First-principles data

Q: What does RPA@r2SCAN give for Si3GeC4 (Amm2)?
A: The alloy formation enthalpy from the P42/mnm parent compounds SiC and GeC is 8.639 meV per atom.